Simulation summary

6-layer WSe2 in the AbA–BcB–CaC–AbA–CaC–BcB stacking order (bottom to top), sites lettered from the bottom, anions in capitals
functional: HSE06 on r2SCAN+rVV10 geometries
remark: not checked against measurements
mean electrostatic potential at layer 2's atoms minus layer 1's (from the bottom): -37.3 mV
mean electrostatic potential at layer 3's atoms minus layer 2's (from the bottom): -46.1 mV
mean electrostatic potential at layer 4's atoms minus layer 3's (from the bottom): -45.2 mV
mean electrostatic potential at layer 5's atoms minus layer 4's (from the bottom): 44.9 mV
mean electrostatic potential at layer 6's atoms minus layer 5's (from the bottom): 37.3 mV

Ga-Zn-O in the amorphous phase (Ga:Zn at. ratio 5:1), O atom (bonded to 3 Ga at 1.86 to 1.96 Å) (the highest in coupling of 3 such), defect-free, quenched sample 8
functional: r2SCAN
remark: such values missed their lab check; a learned potential made the glass
quadrupole coupling C_Q of ¹⁷O: 6.68 MHz
field-gradient asymmetry η: 0.21

amorphous In-Ga-Zn-O (In:Ga:Zn = 2:3:1), O atom (neighbours Ga at 1.88 Å (which has 4 O), Zn at 2.09 Å (4 O), In at 2.21 Å (5 O), Ga at 2.23 Å (5 O); 2.1 Å from the defect) at an O vacancy (charge +2; the missing O was bonded to 1 In and 2 Ga; nearest metals In at 2.0 Å, Ga at 2.3 Å, Ga at 2.5 Å, Ga at 3.5 Å and Ga at 3.7 Å)
functional: HSE06 ΔSCF on r2SCAN geometries
remark: not checked against measurements; a learned potential made the glass; includes a lasting rearrangement of the glass; without the cell's charged background, about 0.2 eV higher per unit of positive charge
core-level O 1s binding-energy shift (relative to its element's mean in the defect-free film): 1.26 eV

HfO2 (space group Pca21), Sr on Hf's site next to Sr on Hf's site, charge 0, spin 1, about C1 symmetry, nucleus: O with 1 O at 2.07 Å, 2 Hf at 2.10 to 2.11 Å and 1 Sr at 2.32 Å, with the most spin
functional: r2SCAN on HSE06 geometries
remark: the electron may be partly the host's own
quadrupole coupling eQVzz/h of ¹⁷O: -9.17 MHz
net spin on the atom (in its Voronoi cell): 0.579 electrons

Ga-Zn-O in the amorphous phase (Ga:Zn at. ratio 1:5), Zn atom (bonded to 4 O; 3.59 Å from the defect) at interstitial H (charge -1; as H on metal; nearest metals Zn at 1.6 Å, Ga at 1.7 Å, Ga at 3.1 Å, Zn at 3.2 Å and Zn at 3.4 Å)
functional: r2SCAN
remark: not checked against measurements; a learned potential made the glass; usually not the lowest form at this charge; without the cell's charged background, about 0.2 eV higher per unit of positive charge; with the core hole its sign may differ
initial-state Zn 1s binding-energy shift (relative to its element's mean in the defect-free film): -0.29 eV
initial-state Zn 1s binding-energy shift (relative to the same atom without the defect): 0.01 eV

gaseous MoCp(OH)2, name: (cyclopentadienyl)dihydroxomolybdenum
functional: G0W0@ωB97X-D3(BJ)//ωB97X-D3(BJ)
remark: not checked against measurements; a ground state's spin is unsure
binding energy of occupied level 19 (counted from the highest, with levels of like energy grouped): 29.5 eV

bare tetragonal SrTiO3(001), TiO2-ended, ordered monolayer of the sulfonic acid C18H38O3S (R-SO3H → RSO3* + H*, R = octadecyl, H* on a surface anion), 2.2 molecules per nm², 2 per cell
functional: rev-vdW-DF2
remark: this kind of calculation missed its lab check
monolayer thickness (from the uncoated surface's top atom to the molecules', not counting H): 12.3 Å

HfZrO4 (space group Pc), W on Hf's site next to interstitial O, polar orthorhombic phase, Hf and Zr in alternate (001) planes, charge +1, spin 1/2, about C1 symmetry, nucleus: Zr with 8 O at 2.13 to 2.46 Å, 4.4 Å from the atom with the most spin
functional: DD-PBE0 on HSE06 geometries
remark: not checked against measurements; this charge is never the stable one
quadrupole coupling eQVzz/h of ⁹¹Zr: 15.2 MHz

low-density amorphous structure of InGaZnO4 at 4.75 grams per cubic centimetre, Ga atom (neighbours O at 1.82, 1.82, 1.88 and 1.89 Å; nearest metal Ga at 2.93 Å; 3.99 Å from the defect) at an O vacancy holding one H (charge 0; as H on metal; the missing O was bonded to 1 In, 1 Ga and 1 Zn; nearest metals In at 2.1 Å, Zn at 2.1 Å, Ga at 3.0 Å, Ga at 3.5 Å and Zn at 3.7 Å)
functional: r2SCAN
remark: a learned potential made the glass; this form is never the stable one in HSE06
net s spin on the atom (in its PAW sphere): 0.001 electrons
net p spin on the atom (in its PAW sphere): 0.001 electrons
net d spin on the atom (in its PAW sphere): 0.001 electrons

m-zirconium(IV) oxide, complex of a substitutional Hf impurity at the Zr site and an O self-interstitial (Hf_Zr–O_i), charge -2, atom: Hf with 7 O at 2.04 to 2.33 Å, part of the defect
functional: r2SCAN
Bader charge of Hf (ground state): 2.62 e

CH2C(O)CHC(C)O adsorbed on the Rh(100) surface
functional: rev-vdW-DF2
net Bader charge on the adsorbate: -0.96 e
work function change on adsorption (one adsorbate per 1.16 nm²): 0.16 eV
highest harmonic wavenumber of the adsorbate: 3084 cm-1

CH3I adsorbed on Al/Cu-terminated θ-CuAl2(101)
functional: detailed balance with unit sticking on optB88-vdW//rev-vdW-DF2
remark: the same calculation in rev-vdW-DF2 missed its lab check on binding energies
log10 of the desorption rate constant in s⁻¹ (200 °C): 10.2
log10 of the desorption rate constant in s⁻¹ (300 °C): 10.9
log10 of the desorption rate constant in s⁻¹ (400 °C): 11.4

sublimation Zn2(C7H14NS2)4(s) → Zn2(C7H14NS2)4(g) (C7H14NS2 has SMILES CCCCN(CC)C(=S)[S-]), molecular crystal, space group Pbca, 4 formula units per primitive cell, an ordered model of a disordered crystal
functional: rev-vdW-DF2
remark: this method missed its lab check on differences between like compounds; this functional's sublimation energies depend on the pseudopotentials
static sublimation energy (no vibrations): 272.7 kJ/mol
sublimation enthalpy at 298 K (estimated as the static energy minus 2RT): 267.7 kJ/mol
energy to separate the crystal into unrelaxed molecules: 295.1 kJ/mol
energy change of a free molecule on relaxing from its shape in the crystal: -22.4 kJ/mol

extra Pt atom in organosilicate glass (SiCOH) with CH2 as a quarter of its bridges, mean over cells' lowest sites
functional: DD-PBE0 on r2SCAN geometries
remark: not checked against measurements; the glass is a bond-switching model
transition level above valence band (+2/+1): 2.07 eV
transition level above valence band (+1/0): 2.58 eV
transition level above valence band (0/-1): 6.62 eV

aqueous conversion of [Fe(C8H4O4)(H2O)4]⁺ (octahedral, sextet, ligand bound by 2 carboxyl O) to [Fe(C8H5O4)(OH)(H2O)3]⁺ (octahedral, sextet, ligand bound by 2 carboxyl O, protonated at carboxyl O), balanced by liquid water; ligand, in any protonation state: phthalate
functional: r2SCAN-D4/SMD//B3LYP-D4 with no outer waters
remark: not checked against measurements
standard Gibbs energy change at 25 °C: 10.7 kJ/mol

otherwise bare AlAs(110) surface, reaction CH3* → CH2* + H* (decomposition of an adsorbed fragment; the group's H moves to a surface Al atom that is two bonds from its site, and its C atom bonds to a surface As atom that is bonded to its site) at two bonded surface atoms (Al-CH3 and As-H), 1.36 nm² cell
functional: HSE06-D3(BJ)//r2SCAN+rVV10
remark: not checked against measurements
reaction energy: 1.28 eV

otherwise H-passivated Si(110) surface, reaction AsH2* + H* → AsH* + H2(g) (elimination from an adsorbed fragment; the group's H leaves with the other site's H) at two bonded surface atoms (Ge-AsH2 and Ge-H), 1.25 nm² cell
functional: r2SCAN+rVV10
remark: the path's product lies well above the lowest
zero-point correction to the reaction energy (to the separated products): -0.16 eV

A-type lanthanum sesquioxide, complex of a substitutional Al impurity at the La site and an O self-interstitial (Al_La–O_i), charge +1, spin 1/2, about C1 symmetry, nucleus: La with 8 O at 2.31 to 2.97 Å, 2.97 Å from the atom with the most spin
functional: PBEsol on HSE06 geometries
remark: the isotropic part lacks core polarization
isotropic ¹³⁹La hyperfine coupling a: -5.67 MHz
axial ¹³⁹La hyperfine coupling b (A∥ = a + 2b): -0.99 MHz

fluorinated MgO(111) with 13.1 bridging F per nm² and 2.2 adsorbed HF per nm², 0.92 nm² cell
functional: r2SCAN+rVV10
shift of the vacuum level from the unmodified surface (against the potential deep in the slab): 0.57 eV

clean Si(100)-p(2×2) with buckled dimers, Si atom (bonded to 2 H and 2 N, and to Si of the surface) of intact adsorbed SiH2(NEt2)2, coverage 0.42 per nm²
functional: r2SCAN ΔSCF on r2SCAN+rVV10 geometries
remark: not checked against measurements; partly dissociated, with a bond stretched by over 18%; at best metastable, as a reacted form is lower
core-level Si 2p3/2 binding-energy shift (relative to Si bonded to 2 H and 2 N in gaseous SiH2(NEt2)2): -0.73 eV
initial-state part of the Si 2p3/2 shift (relative to Si bonded to 2 H and 2 N in gaseous SiH2(NEt2)2): 1.81 eV
final-state (screening) part of the Si 2p3/2 shift (relative to Si bonded to 2 H and 2 N in gaseous SiH2(NEt2)2): -2.54 eV

reaction Hf(MeCp)2* → Hf(cyclo[C(CH2)CHCHCHCH])(MeCp)* + H* on Si-terminated HfSi(210) (axes b < c < a)
functional: optB88-vdW//rev-vdW-DF2
remark: the same calculation in rev-vdW-DF2 missed its lab check; the barrier may be too low, as DFT didn't follow the whole path
activation barrier from the adsorbed reactant: 0.91 eV

hexagonal TaN (tantalum(III) nitride) (space group P-62m, No. 189), Ir impurity, rich limits set by the pure elements or spontaneous vacancies, ignoring other compounds
functional: PBEsol on r2SCAN geometries
remark: not checked against measurements; may not be converged with the cell's size; this route is in doubt
equilibrium activation energy of diffusion as an interstitial, from its most stable site (Ta-rich): 6.78 eV
equilibrium activation energy of diffusion as an interstitial, from its most stable site (N-rich): 9.47 eV

wurtzite gallium mononitride (space group P6_3mc, No. 186), complex of a substitutional B impurity at the Ga site and a vacancy on the N sublattice (B_Ga–V_N), net spin 1 μB at charge +2 and 0 μB at charge +1, in a metastable form at charge +1
functional: r2SCAN
remark: one charge is never the lowest (negative U); such values missed their lab check
effective phonon energy (charge +2, along the +2/+1 configuration coordinate): 20 meV
relaxation energy (charge +1, from the geometry of charge +2): 0.95 eV
Huang Rhys factor (charge +1, from the geometry of charge +2): 35
effective phonon energy (charge +1, along the +2/+1 configuration coordinate): 24 meV
emission width at 0 K (electron capture at charge +2): 0.41 eV

second transition state in the aqueous cleavage of the Si-O bond of SiF-O at a corner of the prism Si6O9, on the edge between its two triangles, whose other corners bear H (a cluster model of SiO2) by H3PO4, 3 further explicit waters, etchant at 1 mol/L, associative path; at this point: Si-O forms and H transfer
functional: B3LYP-D4/C-PCM
Si-O distance (bond to the leaving group): 1.674 Å
magnitude of the imaginary frequency: 124 cm-1
Si-O distance (forming bond): 3.223 Å
angle between the forming bond and the bond to the leaving group: 172 degrees